hydroxylated α-Al2O3(0001), with 15.3 bridging OH per nm², band of the O-H stretch of weakly hydrogen-bonded OH bonded to two Al (the higher in wavenumber of 2 such; 2 modes per cell) at the reacting site after the step O-H* + MoOCl4 → O-MoOCl3* + HCl, 1.4 nm² cell
functional: r2SCAN+rVV10
remark: such values missed their lab check in r2SCAN+rVV10; the product may have lower forms
lowest harmonic frequency in the band: 3707 cm^-1
ω_harm (highest mode of the band): 3718 cm^-1

β-Si3N4(0001) functionalized with NH2 at 6.0/nm² and NH at 6.0/nm², band of the antisymmetric N-H stretch of weakly hydrogen-bonded NH2 bonded to Si (5 modes per cell) at the reacting site after the step N-H* + MoCl5 → N-MoCl4* + HCl, computational cell 1.5 nm² in area
functional: r2SCAN+rVV10
remark: such values missed their lab check in r2SCAN+rVV10; the product may have lower forms
lowest harmonic frequency in the band: 3585 cm^-1
ω_harm (highest mode of the band): 3622 cm^-1

hydroxylated (-111) surface of monoclinic HfO2 with 2.3 terminal OH/nm² and 2.3 bridging OH/nm², band of the bend of OH bonded to two Hf (the higher in wavenumber of 2 such; 2 modes per cell) at the reacting site before the step O-H* + Hf(OMe)4 → O-Hf(OMe)3* + MeOH, computational cell 1.3 nm² in area
functional: r2SCAN+rVV10
remark: such values missed their lab check in r2SCAN+rVV10
lowest harmonic frequency in the band: 1081 cm^-1
ω_harm (highest mode of the band): 1089 cm^-1

Si(110), with one H on each top Si atom, band of the Si-H stretch of SiH bonded to three Si (12 modes per cell), 1.3 nm² cell
functional: r2SCAN+rVV10
lowest harmonic frequency in the band: 2138 cm^-1
ω_harm (highest mode of the band): 2157 cm^-1
band position in the harmonic approximation with the electric vector perpendicular to the surface: 2157 cm^-1
harmonic frequency for in-plane polarization: 2138 cm^-1

pristine Ru(0001), band of the umbrella of CH3 bonded to N (mixed with the antisymmetric deformation of CH3 bonded to N; 2 modes per cell) at the reacting site before the step NMe2* + H* → HNMe2 (earlier: HNMe2 dissociates at a bond to H), computational cell 1.0 nm² in area
functional: r2SCAN+rVV10
remark: such values missed their lab check in r2SCAN+rVV10
lowest harmonic frequency in the band: 1422 cm^-1
ω_harm (highest mode of the band): 1449 cm^-1

amorphous SiO2 with 4.1 OH per nm², band of the umbrella of CH3 bonded to Si (2 modes per cell) at the reacting site after the step O-H* + SiMe3Cl → O-SiMe2Cl* + CH4, 1.5 nm² cell
functional: r2SCAN+rVV10
remark: such values missed their lab check in r2SCAN+rVV10; one small patch, and a learned potential made the glass; the product may have lower forms
lowest harmonic frequency in the band: 1276 cm^-1
ω_harm (highest mode of the band): 1280 cm^-1

hydroxylated m-ZrO2(-111) with 4.5 bridging OH/nm², band of the bend of OH bonded to two Zr (the higher in wavenumber of 2 such; 2 modes per cell) at the reacting site after the step O-H* + HfCl4 → O-HfCl3* + HCl, computational cell 1.3 nm² in area
functional: r2SCAN+rVV10
remark: such values missed their lab check in r2SCAN+rVV10; the product may have lower forms
lowest harmonic frequency in the band: 804 cm^-1
ω_harm (highest mode of the band): 830 cm^-1

zinc-blende ZnS(110), with one H2S for each top Zn, a third of them split into SH and H, band of the S-H stretch of SH2 bonded to Zn (the 2nd highest in wavenumber of 6 such; 3 modes per cell), 1.2 nm² cell
functional: r2SCAN+rVV10
lowest harmonic frequency in the band: 2404 cm^-1
ω_harm (highest mode of the band): 2449 cm^-1
band position in the harmonic approximation with the electric vector perpendicular to the surface: 2446 cm^-1
harmonic frequency for in-plane polarization: 2431 cm^-1

H-terminated 4H-SiC(0001) (one H per surface Si atom), band of the torsion of CH3 bonded to Si (2 modes per cell) at the reacting site after the step Si-H* + SiMe3(NMe2) → Si-SiMe3* + HNMe2, computational cell 1.0 nm² in area
functional: r2SCAN+rVV10
remark: the product may have lower forms; less sure, as it couples to atoms that were held
lowest harmonic frequency in the band: 312 cm^-1
ω_harm (highest mode of the band): 321 cm^-1

H-passivated Si0.5Ge0.5(100)-2×1 surface with one H atom per dimer atom, band of the bend of GeH bonded to three Si (mixed with the bend of GeH bonded to Ge and two Si; 2 modes per cell) at the reacting site before the step Si-H* + MoO2Cl2 → Si-MoO2Cl* + HCl, computational cell 1.2 nm² in area
functional: r2SCAN+rVV10
remark: one random arrangement of the alloy
lowest harmonic frequency in the band: 559 cm^-1
ω_harm (highest mode of the band): 573 cm^-1

Ge(100)-(2×1), with one OH and one H on each dimer, and every OH on the same side of the row, band of the O-H stretch of OH bonded to Ge (4 modes per cell) at the reacting site before the step O-H* + SiMe3(NMe2) → O-SiMe3* + HNMe2, 1.3 nm² cell
functional: r2SCAN+rVV10
lowest harmonic frequency in the band: 3754 cm^-1
ω_harm (highest mode of the band): 3763 cm^-1

GaN(10-10), with one OH on each top Ga and one H on each top N, band of the torsion of OH bonded to Ga (mixed with the skeletal bend at NH bonded to three Ga; 6 modes per cell), 1.0 nm² cell
functional: r2SCAN+rVV10
remark: less sure, as it couples to atoms that were held
lowest harmonic frequency in the band: 486 cm^-1
ω_harm (highest mode of the band): 502 cm^-1

a-Si2N2O surface model with a mixed termination of NH2 at 1.7/nm², OH at 3.4/nm² and NH at 3.4/nm², band of the bend of OH bonded to Si (the highest in wavenumber of 3 such; 2 modes per cell), computational cell 1.2 nm² in area
functional: r2SCAN+rVV10
remark: such values missed their lab check in r2SCAN+rVV10; one small patch, and a learned potential made the glass
lowest harmonic frequency in the band: 999 cm^-1
ω_harm (highest mode of the band): 1021 cm^-1
band position in the harmonic approximation with the electric vector perpendicular to the surface: 1020 cm^-1
harmonic frequency for in-plane polarization: 1006 cm^-1

AlN(10-10), with one NH2 on each top Al and one H on each top N, band of the C-H stretch of CH3 bonded to N (the highest in wavenumber of 3 such; 3 modes per cell) at the reacting site after the step N-H* + Hf(NMe2)4 → N-Hf(NMe2)3* + HNMe2, 0.9 nm² cell
functional: r2SCAN+rVV10
remark: noisy force constants; the product may have lower forms
lowest harmonic frequency in the band: 3080 cm^-1
ω_harm (highest mode of the band): 3102 cm^-1